Computed values

HgPb<sub>2</sub>Se<sub>6</sub>Sn<sub>3</sub> (Cm, no. 8); DFT (r2SCAN); average of the 6 shortest interatomic distances from the Se site 3.084 Å
Lu<sub>3</sub>Sb<sub>2</sub>Se<sub>2</sub>Y (Cm, no. 8); DFT (r2SCAN); average of the 6 shortest interatomic distances from the Se site 2.901 Å
BaSr2CaSe4 (P2/m); DFT (r2SCAN); average of the 6 shortest interatomic distances from the Se site 3.150 Å
ordered Sr<sub>2</sub>SeBr<sub>0.5</sub>Cl<sub>1.5</sub> (Cm, no. 8); DFT (r2SCAN); average of the 6 shortest interatomic distances from the Se site 3.168 Å
CdPbSe<sub>4</sub>Sn<sub>2</sub> (C2/m, no. 12); DFT (r2SCAN); average of the 6 shortest interatomic distances from the Se site 3.002 Å